CH2OH adsorbed on the Mo(321) surface precovered with 10.8 × 10^14 F atoms/cm², surface cell area 1.11 nm² by rev-vdW-DF2 → shortest bond from adsorbate C to surface Mo 2.32 Å, shortest bond from adsorbate O to surface Mo 2.19 Å, C-H bond length within the adsorbate 1.10 Å, C-O bond length within the adsorbate 1.47 Å, O-H bond length within the adsorbate 0.98 Å